Calculated properties

Crystal & Space group & Case & Functional & Remark & Result \\
\hline
amorphous In-Zn oxide (In:Zn = 2:1) & - & Zn atom (bonded to 4 O; 3.98 Å from the defect) at an O vacancy holding two H (charge +2; as one H on metal and a hydroxyl; the missing O was bonded to 4 In; nearest metals In at 1.9 Å, In at 2.0 Å, In at 2.4 Å, In at 2.6 Å and In at 3.3 Å) & r²SCAN & such values missed their lab check; a learned potential made the glass; includes a lasting rearrangement of the glass & ⁶⁷Zn NMR quadrupolar coupling parameter C_Q 44.0 MHz; asymmetry parameter η of the electric field gradient tensor 0.63 \\
gaseous Bi2(Et)4 in the saturated vapor over solid Bi2(Et)4 & - & molecular crystal in the P21/c structure, primitive cell of 2 formula units & PBE0-D4//rev-vdW-DF2 & the same calculation in rev-vdW-DF2 missed its lab check on differences between like compounds; melting and decomposition are ignored; this method overstates metal-organics' vapor pressures, on average over tenfold & vapor mole fraction yi at P_sat = 1 Torr 1 \\
CoTi intermetallic & Pm-3m & one C atom captured by the Ti monovacancy, C next to 2 Co and 4 Ti, one Co atom moved from its own site to a site of Ti, including the vacancy's formation, C taken from diamond, removed Ti referred to the pure element & RPBE on rescaled r²SCAN geometries & not checked against measurements; run without spin, though r2SCAN and PBEsol would make the crystal ferromagnetic; the whole cell distorts, so it may depend much on the cell's size; the whole cell distorts around the lone vacancy, so it may depend much on the cell's size; a site further from the vacancy may bind it more & solution energy without ZPE correction 0.51 eV \\
m-hafnium oxide & - & Ca–Zr complex (Ca_{Hf}–Zr_{Hf}), charge -1, spin 1/2, about C1 symmetry, nucleus: Ca with 7 O at 2.20 to 2.39 Å, part of the defect, 2.36 Å from the atom with the most spin & r²SCAN on HSE06 geometries & this charge is never the stable one; the isotropic part lacks core polarization & isotropic ⁴³Ca hyperfine coupling a -8.71 MHz; anisotropic ⁴³Ca hyperfine constant b (A∥ = a + 2b) -2.54 MHz \\
monoclinic zirconia & - & Ga–Nb complex (Ga_{Zr}–Nb_{Zr}), charge -1, spin 1/2, about C1 symmetry, nucleus: Ga with 5 O at 1.93 to 2.09 Å, part of the defect, 3.15 Å from the atom with the most spin & HSE06 & the isotropic part lacks core polarization & ⁶⁹Ga principal hyperfine coupling constant (smallest in magnitude) 104 MHz; intermediate-magnitude principal value of the ⁶⁹Ga hyperfine tensor 104 MHz; largest-magnitude principal value of the ⁶⁹Ga hyperfine tensor 107 MHz \\
c-[CH2CH2CH2CH2CH2] adsorbed on Mo5Si3(110) with Si termination & - & - & rev-vdW-DF2 & - & longest C-C bond length in the adsorbate 1.55 Å \\
β-Si3N4 & P63/m & C on N's site next to C on Si's site, in its lowest form at each charge & r²SCAN & not checked against measurements & (-1/-3) defect level above the top of the valence band 4.06 eV; dε(-1/-3)/dP, referenced to the VBM 21 meV/GPa; d(EC − ET)/dp, -1/-3 level -6 meV/GPa \\
a shorted capacitor of polar (Pca21) ZrO2 (001) between W(110) electrodes & - & 8 cation planes thick, bcc W strained to fit the film, abrupt single-domain model, polarization counted from cubic fluorite, with 1 O added for each outermost cation at its top interface & RPBE on r²SCAN+rVV10 geometries & not checked against measurements & ferroelectric modulation of the two-interface mean electron barrier (P↑ minus P↓) -0.46 eV; energy difference between polarization states (up minus down) 0.06 J m-2 \\